Simulation summary

With HSE06+SOC, we obtain for n-type conduction in orthorhombic LiMgN a Seebeck coefficient S at T = 900 K and doping concentration 1e+18 cm⁻³ of -623 uV/K, a Seebeck coefficient S at T = 900 K and doping concentration 1e+19 cm⁻³ of -425 uV/K, a Seebeck coefficient S at T = 900 K and doping concentration 1e+20 cm⁻³ of -234 uV/K and a Seebeck coefficient S at T = 900 K and doping concentration 1e+21 cm⁻³ of -83 uV/K.
With r2SCAN+SOC, we obtain for valence-band holes in Bi2OSe2 (space group P4/nmm, no. 129) (remark: The undoped crystal's own electrons and holes change the coefficient by 10 μV/K or more up to 10¹⁹ per cm³ at 600 K and up to 10²⁰ at 900 K, and the second set's often at heavier doping and lower temperature too. Those values, of which some even have their sign reversed, hang on the gap, and on giving electrons and holes the same relaxation time. r2SCAN usually makes a gap too narrow. HSE06 gives these bands a gap of 0.48 eV) a Seebeck coefficient S at T = 900 K and doping concentration 1e+18 cm⁻³ of -74 uV/K, a Seebeck coefficient S at T = 900 K and doping concentration 1e+19 cm⁻³ of 57 uV/K, a Seebeck coefficient S at T = 900 K and doping concentration 1e+20 cm⁻³ of 221 uV/K and a Seebeck coefficient S at T = 900 K and doping concentration 1e+21 cm⁻³ of 116 uV/K.
With HSE06+SOC, we obtain for holes in ScRuP (space group P-62m) a Seebeck coefficient S at T = 900 K and doping concentration 1e+18 cm⁻³ of -4 uV/K, a Seebeck coefficient S at T = 900 K and doping concentration 1e+19 cm⁻³ of -4 uV/K, a Seebeck coefficient S at T = 900 K and doping concentration 1e+20 cm⁻³ of -4 uV/K and a Seebeck coefficient S at T = 900 K and doping concentration 1e+21 cm⁻³ of -5 uV/K.
With r2SCAN+SOC, we obtain for valence-band holes in K4BaU3O12 (space group Im-3m, no. 229) a Seebeck coefficient S at T = 900 K and doping concentration 1e+18 cm⁻³ of 717 uV/K, a Seebeck coefficient S at T = 900 K and doping concentration 1e+19 cm⁻³ of 519 uV/K, a Seebeck coefficient S at T = 900 K and doping concentration 1e+20 cm⁻³ of 322 uV/K and a Seebeck coefficient S at T = 900 K and doping concentration 1e+21 cm⁻³ of 133 uV/K.
With HSE06+SOC, we obtain for holes in Th2Re2Si2C (space group C2/m) a Seebeck coefficient S at T = 900 K and doping concentration 1e+18 cm⁻³ of -15 uV/K, a Seebeck coefficient S at T = 900 K and doping concentration 1e+19 cm⁻³ of -14 uV/K, a Seebeck coefficient S at T = 900 K and doping concentration 1e+20 cm⁻³ of -9 uV/K and a Seebeck coefficient S at T = 900 K and doping concentration 1e+21 cm⁻³ of 40 uV/K.
With HSE06+SOC, we obtain for holes in La2CuSbS5 (space group Ima2) a Seebeck coefficient S at T = 900 K and doping concentration 1e+18 cm⁻³ of 778 uV/K, a Seebeck coefficient S at T = 900 K and doping concentration 1e+19 cm⁻³ of 580 uV/K, a Seebeck coefficient S at T = 900 K and doping concentration 1e+20 cm⁻³ of 382 uV/K and a Seebeck coefficient S at T = 900 K and doping concentration 1e+21 cm⁻³ of 187 uV/K.
With HSE06+SOC, we obtain for valence-band holes in Rh(SO4)F (space group P-1, no. 2) a Seebeck coefficient S at T = 900 K and doping concentration 1e+18 cm⁻³ of 826 uV/K, a Seebeck coefficient S at T = 900 K and doping concentration 1e+19 cm⁻³ of 628 uV/K, a Seebeck coefficient S at T = 900 K and doping concentration 1e+20 cm⁻³ of 430 uV/K and a Seebeck coefficient S at T = 900 K and doping concentration 1e+21 cm⁻³ of 234 uV/K.
Calculations on valence-band holes in NbPtGa (space group F-43m, no. 216) with r2SCAN+SOC (remark: The undoped crystal's own electrons and holes change the coefficient by 10 μV/K or more up to 10¹⁸ per cm³ at 600 K and up to 10¹⁹ at 900 K, and the second set's often at heavier doping and lower temperature too. Those values hang on the gap, and on giving electrons and holes the same relaxation time. HSE06 gives these bands a gap of 0.92 eV) yield a Seebeck coefficient S at T = 900 K and doping concentration 1e+18 cm⁻³ of 44 uV/K, a Seebeck coefficient S at T = 900 K and doping concentration 1e+19 cm⁻³ of 417 uV/K, a Seebeck coefficient S at T = 900 K and doping concentration 1e+20 cm⁻³ of 315 uV/K and a Seebeck coefficient S at T = 900 K and doping concentration 1e+21 cm⁻³ of 141 uV/K.
Calculations on valence-band holes in CaB6 (space group Pm-3m, no. 221) with r2SCAN+SOC (remark: The undoped crystal's own electrons and holes change the coefficient by 10 μV/K or more up to 10²⁰ per cm³ at 300 K, up to 10²⁰ at 600 K and up to 10²⁰ at 900 K, and the second set's often at heavier doping and lower temperature too. Those values hang on the overlap, and on giving electrons and holes the same relaxation time. r2SCAN can close a real gap. HSE06 gives these bands a gap of 0.37 eV) yield a Seebeck coefficient S at T = 900 K and doping concentration 1e+18 cm⁻³ of 17 uV/K, a Seebeck coefficient S at T = 900 K and doping concentration 1e+19 cm⁻³ of 23 uV/K, a Seebeck coefficient S at T = 900 K and doping concentration 1e+20 cm⁻³ of 78 uV/K and a Seebeck coefficient S at T = 900 K and doping concentration 1e+21 cm⁻³ of 95 uV/K.
Calculations on electrons in SrIn2 (space group P63/mmc) with HSE06+SOC yield a Seebeck coefficient S at T = 900 K and doping concentration 1e+18 cm⁻³ of -52 uV/K, a Seebeck coefficient S at T = 900 K and doping concentration 1e+19 cm⁻³ of -53 uV/K, a Seebeck coefficient S at T = 900 K and doping concentration 1e+20 cm⁻³ of -61 uV/K and a Seebeck coefficient S at T = 900 K and doping concentration 1e+21 cm⁻³ of -72 uV/K.
With HSE06+SOC, we obtain for electrons in Ga3AlP4 (space group I-42m) a Seebeck coefficient S at T = 900 K and doping concentration 1e+18 cm⁻³ of -663 uV/K, a Seebeck coefficient S at T = 900 K and doping concentration 1e+19 cm⁻³ of -465 uV/K, a Seebeck coefficient S at T = 900 K and doping concentration 1e+20 cm⁻³ of -272 uV/K and a Seebeck coefficient S at T = 900 K and doping concentration 1e+21 cm⁻³ of -116 uV/K.
With r2SCAN+SOC, we obtain for n-type conduction in NASICON-type SrZr4(PO4)6 (remark: The electrons are so heavy that they may hop rather than move in bands, which the calculation assumes) a Seebeck coefficient S at T = 900 K and doping concentration 1e+18 cm⁻³ of -806 uV/K, a Seebeck coefficient S at T = 900 K and doping concentration 1e+19 cm⁻³ of -608 uV/K, a Seebeck coefficient S at T = 900 K and doping concentration 1e+20 cm⁻³ of -410 uV/K and a Seebeck coefficient S at T = 900 K and doping concentration 1e+21 cm⁻³ of -212 uV/K.